Computed values

crystal & symmetry & functional & remark & theoretical E$_{gap}$ [eV] \\
\hline
Pb$_{3}$Zr$_{2}$TiO$_{9}$ & Amm2 & r2SCAN0 & doubtful: the step to a band edge, which was taken from another method's bands, may not hold here & 4.90 \\
TiCoAl$_{2}$ & Fm$\bar{3}$m & PBE & - & 0.00 \\